First-principles data

formula	symmetry	system	experiment	theory	remark	work function Φ [eV]
TiSi (100) surface	Cmmm, no. 65	14.5 Å thick	-	GGA-PBE	-	3.8
FeMnP2S6	C2, no. 5	sheet, thickness 1 layer	-	r2SCAN+rVV10	-	5.4
GeAsSe	-	gallium at the germanium position (GaGe) (site 2 of 2) in a sheet, 1/8 substitution	-	GGA-PBEsol	-	5.6
EuB6 (110) surface	Pm-3m, no. 221	5.8 Å thick	EuB6 (Pm-3m): work function 4.9 eV (thermionic constant term, thermionic emission)	r2SCAN+rVV10	-	5.1
CuO	-	sheet	-	GGA-PBE	-	4.8
SnMg3	-	(0001) film, ~10 Å thick	-	DFT-LDA	-	3.8
In2AuSb3	Imm2	(010) surface, 14.0 Å film	-	r2SCAN+rVV10	-	4.8
AuCuSn2	Pnnm	(010) surface, 7.3 Å film	-	GGA-PBEsol	-	4.3
AlNiY (10-10) surface	P-62m, no. 189	6.0 Å thick	-	GGA-PBE	-	2.9
RuAs4 (010) surface	P21/c, no. 14	5.1 Å thick	-	r²SCAN	-	4.7
TlNiFeS2 (100) surface	I-4m2, no. 119	5.5 Å thick	-	GGA-PBE	not the ground state	4.3
RuB2	Pmmn	(100) surface, 5.7 Å film	-	GGA-PBEsol	-	5.2
Ti2Zr2S5Se3	-	sheet	-	GGA-PBEsol	-	5.6
alpha-ZrSi (001) surface	-	7.9 Å thick	-	r²SCAN	-	3.9
VTiSi4 (010) surface	Amm2, no. 38	5.1 Å thick	-	WC	-	4.5
TiMoAlC	P-3m1	(11-20) surface, 4.5 Å film	-	r²SCAN	-	3.8
PtCuAl4	R-3m	(11-20) surface, 6.2 Å film	-	r²SCAN	-	4.5
TiZrSi2 (010) surface	Pmc21, no. 26	15.4 Å thick	-	GGA-PBEsol	-	3.8
CoFe2	-	(010) film, slab thickness ca. 8 Å, Miller indices {110} in the underlying cubic lattice, Al substitution at the outermost Fe positions	-	GGA-PBE	-	4.5
Ti2Te2P	-	sheet	-	r2SCAN+rVV10	-	5.1
NiCoB2 (100) surface	P21/m, no. 11	11.1 Å thick	-	GGA-PBE	-	4.9
SnVS4	P2/m, no. 10	sheet, thickness 1 layer	-	DFT-LDA	-	6.1
Al3GaIn2As6 (100) surface	C2/m, no. 12	6.8 Å thick	-	vdW-DF	-	3.9
BiSb3Te4Se2	-	neutral vacant antimony site (VSb) (next to 3 Se and 3 Te) in a sheet, cell size N_atoms = 20	-	GGA-PBEsol	doubtful	5.3